## SrAuIn3 [I4mm]
PBEsol with spin–orbit coupling results
relative increase in electrical resistivity with temperature at room temperature: 0.34 % per K
77 K resistivity: 3.6 μΩ·cm
300 K resistivity of a 8 nm line along the most conductive of the three axes: 30 μΩ·cm
current-weighted carrier mean free path ℓ (300 K): 9.0 nm
Drude relaxation time at room temperature: 9.9 fs
electronic contribution to the thermal conductivity at room temperature (Wiedemann–Franz law): 44 W m-1 K-1

## hexagonal SnRhY [P-62m, hexagonal]
PBEsol with spin–orbit coupling results
relative increase in electrical resistivity with temperature at room temperature: 0.34 % per K
77 K resistivity: 14 μΩ·cm
300 K resistivity of a 8 nm line along the most conductive of the three axes: 58 μΩ·cm
current-weighted carrier mean free path ℓ (300 K): 4.5 nm
Drude relaxation time at room temperature: 7.6 fs
electronic contribution to the thermal conductivity at room temperature (Wiedemann–Franz law): 11 W m-1 K-1

## hexagonal In3Au2RhMg3 [P-62m, hexagonal]
DFT-r2SCAN results
relative increase in electrical resistivity with temperature at room temperature: 0.35 % per K
77 K resistivity: 2.9 μΩ·cm
300 K resistivity of a 8 nm line along the most conductive of the three axes: 27 μΩ·cm
current-weighted carrier mean free path ℓ (300 K): 14 nm
Drude relaxation time at room temperature: 13 fs
electronic contribution to the thermal conductivity at room temperature (Wiedemann–Franz law): 51 W m-1 K-1

## hexagonal AlZr4C2S [P-6m2, hexagonal]
DFT-r2SCAN results
relative increase in electrical resistivity with temperature at room temperature: 0.39 % per K
77 K resistivity: 3.5 μΩ·cm
300 K resistivity of a 8 nm line along the most conductive of the three axes: 39 μΩ·cm
current-weighted carrier mean free path ℓ (300 K): 12 nm
Drude relaxation time at room temperature: 21 fs
electronic contribution to the thermal conductivity at room temperature (Wiedemann–Franz law): 27 W m-1 K-1

## orthorhombic molybdenum diphosphide [Cmc2_1, orthorhombic]
DFT-r2SCAN results
relative increase in electrical resistivity with temperature at room temperature: 0.43 % per K
77 K resistivity: 2.7 μΩ·cm
300 K resistivity of a 8 nm line along the most conductive of the three axes: 67 μΩ·cm
current-weighted carrier mean free path ℓ (300 K): 17 nm
Drude relaxation time at room temperature: 28 fs
electronic contribution to the thermal conductivity at room temperature (Wiedemann–Franz law): 18 W m-1 K-1

## tetragonal AuPtPdTi [I-4m2, tetragonal]
DFT-r2SCAN results
relative increase in electrical resistivity with temperature at room temperature: 0.36 % per K
77 K resistivity: 1.6 μΩ·cm
300 K resistivity of a 8 nm line along the most conductive of the three axes: 18 μΩ·cm
current-weighted carrier mean free path ℓ (300 K): 15 nm
Drude relaxation time at room temperature: 26 fs
electronic contribution to the thermal conductivity at room temperature (Wiedemann–Franz law): 70 W m-1 K-1

## trigonal Zr4Sb2AsP [P-3m1, trigonal]
DFT-r2SCAN results
relative increase in electrical resistivity with temperature at room temperature: 0.37 % per K
77 K resistivity: 5.1 μΩ·cm
300 K resistivity of a 8 nm line along the most conductive of the three axes: 68 μΩ·cm
current-weighted carrier mean free path ℓ (300 K): 12 nm
Drude relaxation time at room temperature: 24 fs
electronic contribution to the thermal conductivity at room temperature (Wiedemann–Franz law): 20 W m-1 K-1

## hexagonal Zr5Ge3N [P6_3/mcm, hexagonal]
DFT-r2SCAN results
relative increase in electrical resistivity with temperature at room temperature: 0.37 % per K
77 K resistivity: 9.7 μΩ·cm
300 K resistivity of a 8 nm line along the most conductive of the three axes: 49 μΩ·cm
current-weighted carrier mean free path ℓ (300 K): 4.4 nm
Drude relaxation time at room temperature: 11 fs
electronic contribution to the thermal conductivity at room temperature (Wiedemann–Franz law): 11 W m-1 K-1

## monoclinic Al3AgSr2 [Cm, monoclinic]
DFT-r2SCAN results
relative increase in electrical resistivity with temperature at room temperature: 0.36 % per K
77 K resistivity: 8.0 μΩ·cm
300 K resistivity of a 8 nm line along the most conductive of the three axes: 48 μΩ·cm
current-weighted carrier mean free path ℓ (300 K): 5.1 nm
Drude relaxation time at room temperature: 8.1 fs
electronic contribution to the thermal conductivity at room temperature (Wiedemann–Franz law): 15 W m-1 K-1

## CaMgAu5 [I-4m2]
PBEsol with spin–orbit coupling results
relative increase in electrical resistivity with temperature at room temperature: 0.34 % per K
77 K resistivity: 3.8 μΩ·cm
300 K resistivity of a 8 nm line along the most conductive of the three axes: 33 μΩ·cm
current-weighted carrier mean free path ℓ (300 K): 10 nm
Drude relaxation time at room temperature: 13 fs
electronic contribution to the thermal conductivity at room temperature (Wiedemann–Franz law): 41 W m-1 K-1

## hexagonal ZrNi2Sb [P6_3/mmc, hexagonal]
PBEsol with spin–orbit coupling results
relative increase in electrical resistivity with temperature at room temperature: 0.36 % per K
77 K resistivity: 8.8 μΩ·cm
300 K resistivity of a 8 nm line along the most conductive of the three axes: 56 μΩ·cm
current-weighted carrier mean free path ℓ (300 K): 4.2 nm
Drude relaxation time at room temperature: 9.8 fs
electronic contribution to the thermal conductivity at room temperature (Wiedemann–Franz law): 14 W m-1 K-1

## orthorhombic Al2Ca3Ge2 [Immm, orthorhombic]
DFT-r2SCAN results
relative increase in electrical resistivity with temperature at room temperature: 0.37 % per K
77 K resistivity: 7.4 μΩ·cm
300 K resistivity of a 8 nm line along the most conductive of the three axes: 52 μΩ·cm
current-weighted carrier mean free path ℓ (300 K): 8.4 nm
Drude relaxation time at room temperature: 15 fs
electronic contribution to the thermal conductivity at room temperature (Wiedemann–Franz law): 15 W m-1 K-1

## Y3Ni2Ge3 [Cmcm]
DFT-r2SCAN results
relative increase in electrical resistivity with temperature at room temperature: 0.36 % per K
77 K resistivity: 7.6 μΩ·cm
300 K resistivity of a 8 nm line along the most conductive of the three axes: 52 μΩ·cm
current-weighted carrier mean free path ℓ (300 K): 7.2 nm
Drude relaxation time at room temperature: 15 fs
electronic contribution to the thermal conductivity at room temperature (Wiedemann–Franz law): 16 W m-1 K-1

## TiSb2 [I4/mcm]
DFT-r2SCAN results
relative increase in electrical resistivity with temperature at room temperature: 0.36 % per K
77 K resistivity: 8.2 μΩ·cm
300 K resistivity of a 8 nm line along the most conductive of the three axes: 100 μΩ·cm
current-weighted carrier mean free path ℓ (300 K): 16 nm
Drude relaxation time at room temperature: 38 fs
electronic contribution to the thermal conductivity at room temperature (Wiedemann–Franz law): 14 W m-1 K-1

## monoclinic calcium diantimonide [P2_1/m, monoclinic]
DFT-r2SCAN results
relative increase in electrical resistivity with temperature at room temperature: 0.34 % per K
77 K resistivity: 37 μΩ·cm
300 K resistivity of a 8 nm line along the most conductive of the three axes: 180 μΩ·cm
current-weighted carrier mean free path ℓ (300 K): 5.1 nm
Drude relaxation time at room temperature: 7.5 fs
electronic contribution to the thermal conductivity at room temperature (Wiedemann–Franz law): 4.4 W m-1 K-1

## hexagonal SnGa5Ba5 [P-6m2, hexagonal]
PBEsol with spin–orbit coupling results
relative increase in electrical resistivity with temperature at room temperature: 0.34 % per K
77 K resistivity: 20 μΩ·cm
300 K resistivity of a 8 nm line along the most conductive of the three axes: 110 μΩ·cm
current-weighted carrier mean free path ℓ (300 K): 5.4 nm
Drude relaxation time at room temperature: 8.6 fs
electronic contribution to the thermal conductivity at room temperature (Wiedemann–Franz law): 7.8 W m-1 K-1

## orthorhombic AgPdLa [Pnma, orthorhombic]
DFT-r2SCAN results
relative increase in electrical resistivity with temperature at room temperature: 0.34 % per K
77 K resistivity: 6.1 μΩ·cm
300 K resistivity of a 8 nm line along the most conductive of the three axes: 41 μΩ·cm
current-weighted carrier mean free path ℓ (300 K): 7.7 nm
Drude relaxation time at room temperature: 14 fs
electronic contribution to the thermal conductivity at room temperature (Wiedemann–Franz law): 25 W m-1 K-1

## trigonal La2BaTe3 [P-3m1, trigonal]
PBEsol with spin–orbit coupling results
relative increase in electrical resistivity with temperature at room temperature: 0.34 % per K
77 K resistivity: 8.4 μΩ·cm
300 K resistivity of a 8 nm line along the most conductive of the three axes: 59 μΩ·cm
current-weighted carrier mean free path ℓ (300 K): 7.4 nm
Drude relaxation time at room temperature: 14 fs
electronic contribution to the thermal conductivity at room temperature (Wiedemann–Franz law): 18 W m-1 K-1

## tetragonal CuHfGe2 [P4/nmm, tetragonal]
DFT-r2SCAN results
relative increase in electrical resistivity with temperature at room temperature: 0.36 % per K
77 K resistivity: 3.3 μΩ·cm
300 K resistivity of a 8 nm line along the most conductive of the three axes: 33 μΩ·cm
current-weighted carrier mean free path ℓ (300 K): 7.1 nm
Drude relaxation time at room temperature: 9.5 fs
electronic contribution to the thermal conductivity at room temperature (Wiedemann–Franz law): 34 W m-1 K-1

## beta-tungsten diphosphide
PBEsol with spin–orbit coupling results
relative increase in electrical resistivity with temperature at room temperature: 0.42 % per K
77 K resistivity: 3.5 μΩ·cm
300 K resistivity of a 8 nm line along the most conductive of the three axes: 64 μΩ·cm
current-weighted carrier mean free path ℓ (300 K): 15 nm
Drude relaxation time at room temperature: 25 fs
electronic contribution to the thermal conductivity at room temperature (Wiedemann–Franz law): 19 W m-1 K-1

## rhombohedral Pb2Rh3Se2 [R-3m, rhombohedral]
PBEsol with spin–orbit coupling results
relative increase in electrical resistivity with temperature at room temperature: 0.35 % per K
77 K resistivity: 17 μΩ·cm
300 K resistivity of a 8 nm line along the most conductive of the three axes: 110 μΩ·cm
current-weighted carrier mean free path ℓ (300 K): 2.8 nm
Drude relaxation time at room temperature: 7.5 fs
electronic contribution to the thermal conductivity at room temperature (Wiedemann–Franz law): 8.6 W m-1 K-1

## monoclinic Sn4Ni3 [C2/m, monoclinic]
PBEsol with spin–orbit coupling results
relative increase in electrical resistivity with temperature at room temperature: 0.36 % per K
77 K resistivity: 2.2 μΩ·cm
300 K resistivity of a 8 nm line along the most conductive of the three axes: 20 μΩ·cm
current-weighted carrier mean free path ℓ (300 K): 12 nm
Drude relaxation time at room temperature: 16 fs
electronic contribution to the thermal conductivity at room temperature (Wiedemann–Franz law): 58 W m-1 K-1

## NaCl-type tin arsenide
PBEsol with spin–orbit coupling results
relative increase in electrical resistivity with temperature at room temperature: 0.35 % per K
77 K resistivity: 1.4 μΩ·cm
300 K resistivity of a 8 nm line along the most conductive of the three axes: 14 μΩ·cm
current-weighted carrier mean free path ℓ (300 K): 12 nm
Drude relaxation time at room temperature: 8.1 fs
electronic contribution to the thermal conductivity at room temperature (Wiedemann–Franz law): 95 W m-1 K-1

## hexagonal GaIrTi [P-62m, hexagonal]
PBEsol with spin–orbit coupling results
relative increase in electrical resistivity with temperature at room temperature: 0.37 % per K
77 K resistivity: 14 μΩ·cm
300 K resistivity of a 8 nm line along the most conductive of the three axes: 140 μΩ·cm
current-weighted carrier mean free path ℓ (300 K): 5.6 nm
Drude relaxation time at room temperature: 20 fs
electronic contribution to the thermal conductivity at room temperature (Wiedemann–Franz law): 7.3 W m-1 K-1